Q: What does hybrid DFT (HSE06) give for tetragonal GdDyV$_2$O$_8$ in I$\bar{4}$m2 (remark: doubtful: it includes the strain energy of another functional's geometry)?
A: The ΔE$_{mix}$ vs. I41/amd GdVO$_4$ and I41/amd DyVO$_4$ is 79.47 meV atom⁻¹.